At the r2SCAN+rVV10 level, BaCoSi (P4/nmm) shows an exfoliation energy per unit area of 41.4 meV/Å², a per-atom exfoliation energy of 106 meV atom⁻¹, a density of states D(EF) of the free-standing layer of 0.63 per eV per atom, a Φ_monolayer of 2.73 eV and a M_tot (monolayer) of 0.49 μB per formula unit.